Simulation summary

| compound | space group | functional | average distance from Ge to its 3 nearest neighbors [Å] | average distance from Si to its 3 nearest neighbors [Å] |
|---|---|---|---|---|
| monoclinic Ge₅La₄Li₄Si | Cm | PBEsol | 2.573 | 2.488 |